Calculated properties

transition-state theory on RPBE//r²SCAN+rVV10 run on α-quartz SiO2(10-10) with 7.6 vicinal silanols per nm², etch step (*O)3Si(OH) + HCl(g) → (*O)3SiCl + H2O(g) (HCl replacing OH), 1.31 nm² cell (remark: r2SCAN+rVV10 missed its lab check on barriers) finished: log10 of the rate of crossing the barrier in s⁻¹ (from the gas at 1 Torr, per free site, 25 °C) = -29.8, log10 of the rate of crossing the barrier in s⁻¹ (from the gas at 1 Torr, per free site, 250 °C) = -16.2, log10 of the rate of crossing the barrier in s⁻¹ (from the gas at 1 Torr, per free site, 600 °C) = -8.9
r²SCAN+rVV10 run on W/o-Hf0.5Zr0.5O2/W stack in short circuit ((001)-oriented Pca2_1 film, (110)-oriented metal), 8 cation planes thick, ordered alloy, bcc W strained to fit the film, abrupt single-domain model, polarization counted from cubic fluorite, with 1 O added for each outermost cation at its top interface, polarized away from the top interface (remark: not checked against measurements) finished: out-of-plane electric field in the film (negative if it opposes the polarization) = -1.2 MV/cm
r²SCAN+rVV10 run on clean (110) surface of molybdenum, reaction Ru(EtCp)2 → C14H17Ru* + H* (by C-H scission; Ru(EtCp)2 = bis(ethylcyclopentadienyl)ruthenium) at a full inhibitor layer of acetic acid (bound by AcOH → C2H3O* + O* + ½ H2; 3.9 per nm²), less one molecule per cell,, 1.54 nm² cell (remark: not checked against measurements) finished: transition-state energy (relative to the separated reactants) = -0.17 eV, activation barrier (from the adsorbed state) = 1.03 eV, shift of the transition-state energy by the inhibitor (inhibited less uninhibited surface, each at its best site) = 2.92 eV, reaction energy (from the separated reactants to the adsorbed products) = -0.38 eV
rev-vdW-DF2 run on SiO* dissociation to O* and Si* on the Ru(0001) surface (remark: this method missed its lab check) finished: activation barrier from the adsorbed reactant = 0.57 eV, energy of the transition state relative to the gas-phase reactant = -2.21 eV
DFT (PBEsol) run on RhSi in P213, randomly placed Rh vacancies, 6.2 per 100 lattice sites, or 12% of the Rh sites finished: shortest distance from Rh to the nearest Rh = 2.78 Å, shortest distance from Rh to the nearest Si = 2.33 Å, shortest distance from Si to the nearest Si = 2.45 Å
r²SCAN + defect scattering theory run on Al3Sc in Pm-3m, substitutional silicon on the aluminum site (remark: not checked against measurements) finished: residual resistivity in the dilute limit = 1.45 μΩ cm per at.%
ωB97M-V//ωB97X-D3(BJ) run on the gas-phase dissociation TiF(NH3)⁺ → TiF + NH3⁺ (remark: not checked against measurements) finished: dissociation energy at 0 K = 5.37 eV
DFT-LDA run on polar orthorhombic (Pca21) HfO2, (111) film at -2% biaxial strain (remark: not checked against measurements) finished: lattice constant a = 5.136 Å, lattice constant b = 4.941 Å, lattice constant c = 4.965 Å
r²SCAN with a full core hole run on amorphous In-Ga-Zn oxide (In:Ga:Zn = 5:1:3), O atom (neighbours Zn at 1.86 Å (which has 4 O), In at 2.12 Å (5 O), In at 2.20 Å (6 O), Zn at 2.28 Å (5 O)), defect-free, quenched sample 1, 1 eV broadening, energy scale calibrated to ZnO's measured peak (remark: not checked against measurements; a learned potential made the glass) finished: peak cross-section of the O K-edge absorption (1st of 4 peaks) = 1.11 Mb, peak cross-section of the O K-edge absorption (2nd of 4 peaks) = 0.74 Mb, peak cross-section of the O K-edge absorption (3rd of 4 peaks) = 0.53 Mb, peak cross-section of the O K-edge absorption (4th of 4 peaks) = 0.38 Mb
HSE06-D3(BJ)//r²SCAN+rVV10 run on Cl-terminated Si0.5Ge0.5(100)-(2×1) surface with one Cl per dimer atom, etch step (*Si)2GeCl2 + Cl2(g) → (*Si)GeCl3 + *SiCl (Cl2 breaking the Ge-Si back bond; once the site has reacted with 1 Cl2), at a site where one Ge atom starts bonded to Cl at 2.14, Cl at 2.24, Si at 2.37, Si at 2.46 Å, 1.22 nm² cell (remark: r2SCAN+rVV10 missed its lab check on barriers; a lower path may exist; includes the strain of a crowded layer; one random arrangement of the alloy) finished: activation barrier (from the adsorbed state) = 0.73 eV, transition-state energy (relative to the separated reactants) = 0.51 eV, reverse barrier = 2.89 eV, overall barrier (largest rise from any state to a later one) = 0.73 eV
RPBE//rev-vdW-DF2 run on dissociation of adsorbed CH3NC into adsorbed CH2NC and adsorbed H on the Ru/Si-terminated (110) surface of CsCl-type RuSi finished: activation barrier from the adsorbed reactant = 1.93 eV
HSE06 (relaxed in HSE06) + transition-state theory with r²SCAN prefactors run on O-vacancy defect in a-In-Ga-Zn-O of metal composition In:Ga:Zn = 4:1:1 (atomic), 174-atom sample no. 2 (remark: a learned potential made the glass; not checked against measurements; the highest saddle's energy is only estimated; corrected for the glass's own relaxation) finished: log10 of the defect's diffusivity in cm²/s (at 100 °C, Fermi level at the conduction band minimum, with trapping at charge 0) = -21.8, log10 of the defect's diffusivity in cm²/s (at 200 °C, Fermi level at the conduction band minimum, with trapping at charge 0) = -17.5, log10 of the defect's diffusivity in cm²/s (at 300 °C, Fermi level at the conduction band minimum, with trapping at charge 0) = -14.7, log10 of the defect's diffusivity in cm²/s (at 400 °C, Fermi level at the conduction band minimum, with trapping at charge 0) = -12.8
PBEsol + Boltzmann transport with a constant relaxation time run on La3Se4 in I-43d, r2SCAN structure (remark: the same calculation in r2SCAN missed its lab check on Hall coefficients for a constant mean free path; without dispersion, so weakly bound layers or chains may lie too far apart) finished: ordinary weak-field Hall coefficient at 295 K (negative if electron-like) = -12.6 ×10⁻¹⁰ m³/C
harmonic transition-state theory on optB88-vdW//rev-vdW-DF2 run on NH* + O* → OH* + N* on an Al-terminated Al3Ti(110) slab (remark: the same calculation in rev-vdW-DF2 missed its lab check on barriers) finished: log10 of the forward rate constant in s⁻¹ (200 °C, per site at unit coverages) = 0.8, log10 of the forward rate constant in s⁻¹ (300 °C, per site at unit coverages) = 3.1, log10 of the forward rate constant in s⁻¹ (400 °C, per site at unit coverages) = 4.7, log10 of the backward rate constant in s⁻¹ (300 °C, per site at unit coverages) = 13.1
rev-vdW-DF2 run on CHNH2 adsorbed on the Rh (111) facet (remark: this method missed its lab check) finished: formation energy (against CH4(g), NH3(g) and H2(g)) = 0.53 eV
r2SCAN meta-GGA run on low-density amorphous InGaZnO4 (5.24 g/cm³), O atom (bonded to 1 In and 2 Zn; 3.18 Å from the defect) at an O vacancy holding two H (charge 0; as two H on metals; the missing O was bonded to 2 In and 2 Zn; nearest metals Zn at 2.1 Å, In at 2.2 Å, Zn at 2.6 Å, In at 3.2 Å and Ga at 3.4 Å) (remark: such values missed their lab check; a learned potential made the glass; includes a lasting rearrangement of the glass) finished: quadrupole coupling C_Q of ¹⁷O = 4.53 MHz, field-gradient asymmetry η = 0.35
r²SCAN on r²SCAN+rVV10 geometries run on bare RuAl(110), C atom (bonded to 3 H and C) of intact adsorbed BuSH, coverage 1.00 per nm² (remark: at best metastable, as a reacted form is lower) finished: Bader charge of C (ground state) = -0.03 e, Bader charge of C (with the core hole, counting its charge) = -1.13 e, adsorbate's gain of Bader electrons with the core hole (which overstates the charge transfer) = 0.42
B2GP-PLYP-D3(BJ)//ωB97X-D3(BJ) run on the gas-phase dissociative ionization e⁻ + N2H2 → NH⁺ + NH + 2 e⁻, parent molecule: diazene (remark: this method's mean absolute error is over its lab check's limit; a ground state's spin is unsure) finished: thermochemical threshold energy at 0 K = 18.56 eV
harmonic transition-state theory on rev-vdW-DF2 run on CH3CH2C_ad → CH3CHC_ad + H_ad on TiSi2(021) (C49 phase, Si termination, axes b > c > a) (remark: this method missed its lab check on barriers) finished: log10 of the forward rate constant in s⁻¹ (200 °C) = 2.7, log10 of the forward rate constant in s⁻¹ (300 °C) = 4.4, log10 of the forward rate constant in s⁻¹ (400 °C) = 5.6, log10 of the backward rate constant in s⁻¹ (300 °C, per site at unit coverages) = 6.4
rev-vdW-DF2 run on CH2NH* → CH2* + NH* on the N-terminated ε-TaN(10-11) surface (remark: not checked against measurements) finished: reaction energy (each species adsorbed separately) = -0.68 eV
r2SCAN meta-GGA run on Hf in P63/mmc, slip by 1/3[1-100] on (0001) finished: slip vector length = 1.847 Å
LAK ΔSCF on r²SCAN geometries run on indium gallium oxide (amorphous, 3 In per 1 Ga), O atom (neighbours Ga at 1.82 Å (which has 4 O), In at 2.06 Å (5 O), In at 2.22 Å (6 O)), defect-free, quenched sample 4 (remark: not checked against measurements; a learned potential made the glass) finished: core-level O 1s binding-energy shift (relative to its element's mean in the defect-free film) = 0.35 eV
DFT-LDA run on Ce-substituted Hf0.5Zr0.5O2 (monoclinic, P21/c) with a Ce cation fraction of 9.38%, stress-free, one quasi-random Zr15Hf14Ce3O64 cell (remark: not checked against measurements) finished: shortest edge of the pseudocubic cell = 5.116 Å, middle edge of the pseudocubic cell = 5.190 Å, longest edge of the pseudocubic cell = 5.267 Å
DFT (PBEsol) run on W in Im-3m, randomly placed Al atoms on W sites, 12.0 per 100 lattice sites finished: root-mean-square displacement of the atoms from their lattice sites = 0.04 Å, largest principal strain against the perfect crystal at equal volume (in any cell, uncertain by up to 2 points) = 0.1 %